Computed values

| Formula | Space group | System | Theory | Remark | Result |
|---|---|---|---|---|---|
| Mg2V2O7 | P-1 | holes | HSE06 with spin–orbit coupling | The holes are so heavy that they may hop rather than move in bands, which the calculation assumes | largest ratio of power factor to scattering time at 300 K 8.5 ×10¹⁰ W/(m K² s); largest ratio of power factor to scattering time at 600 K 11 ×10¹⁰ W/(m K² s); largest ratio of power factor to scattering time at 900 K 11 ×10¹⁰ W/(m K² s) |
| Rh₆CoFe₂ | Fmmm | - | r²SCAN with spin–orbit coupling | - | m_orb(Fe) for M ∥ b 0.058 Bohr magnetons; orbital contribution to the Fe magnetic moment with spins oriented along the a axis 0.064 Bohr magnetons; orbital contribution to the Co magnetic moment with spins oriented along the a axis 0.097 Bohr magnetons |
| a-Se₉₂Sb₈ | - | - | r2SCAN meta-GGA | - | static dielectric constant 9.721 |
| zircon-type YAsO₄ | I4₁/amd | Gd_Y, defect formation energy minimized over growth conditions | r²SCAN with HSE06 band edges | further charges may be stable | formation energy with the Fermi level at midgap 0.06 eV |
| Mo₆₄Nb₃₆ metallic glass | - | - | r2SCAN meta-GGA | a learned potential made the glass; the density missed its lab check | elastic modulus (E) 113.587 GPa |
| BaSbS₂F | P4/nmm | - | r²SCAN shifted to the HSE06 gap | - | refractive index at 589 nm 2.29 |
| C₂H₉BKN | P2₁/c | Si_N, equilibrated with the crystal's decomposition phases | r²SCAN+rVV10 with HSE06 band edges | - | E_f(q = +1, EF = E_VBM) 0.02 eV |
| a-O₆₆.₆₇Zr₃₃.₃₃ | - | Fe_Zr, averaged across sites, EF - E_VBM = 0 eV, reservoirs: bcc Fe metal and ω-Zr metal | r2SCAN meta-GGA | the same calculation in HSE06 failed its lab check; a learned potential made the glass | defect formation energy (q = 0) 7.57 eV; defect formation energy (q = -1) 8.54 eV; defect formation energy (q = -2) 11.37 eV; defect formation energy (q = -3) 15.48 eV |
| Zn₄Pt₅Mn | P4/mmm | - | r²SCAN with spin–orbit coupling | - | orbital magnetic moment of manganese with spins along c 0.031 Bohr magnetons; orbital contribution to the Mn magnetic moment with spins oriented along the a axis 0.025 Bohr magnetons |
| TaN(10-10) (P-62m)/tetragonal SnO₂(100) interface | - | - | r²SCAN+rVV10 | this method failed a lab check: work of separation | work of separation W_sep 3.42 J/m² |
| CoAuSb6 | C2/m | - | r²SCAN+rVV10 | - | Au-site Vzz 2.68 ×10²¹ V/m²; (Vxx − Vyy)/Vzz at the Au site 0.60 |
| GdTlTe₂ | R-3m | - | r²SCAN with spin–orbit coupling | - | magnetocrystalline anisotropy K 0.13 MJ/m³; MAE 0.11 meV per magnetic atom |